{"compound": "CsAsSe2", "space_group": "P2_1/c", "method": "r²SCAN+rVV10", "density [g/cm³]": 4.54, "energy above competing phases [meV/atom]": -11, "cohesive energy [eV/atom]": 3.07}
{"compound": "SrPdCu", "space_group": "Pnma", "method": "r2SCAN", "density [g/cm³]": 6.75, "energy above competing phases [meV/atom]": 66, "cohesive energy [eV/atom]": 3.60, "states at Fermi level [per eV per atom]": 0.36}
{"compound": "Cs16OF15", "space_group": "R-3m", "method": "r2SCAN", "density [g/cm³]": 5.19, "energy above competing phases [meV/atom]": 91, "cohesive energy [eV/atom]": 3.49}
{"compound": "CaMgPb", "space_group": "Pnma", "method": "r²SCAN+rVV10", "density [g/cm³]": 5.49, "energy above competing phases [meV/atom]": -85, "cohesive energy [eV/atom]": 2.95, "states at Fermi level [per eV per atom]": 0.05}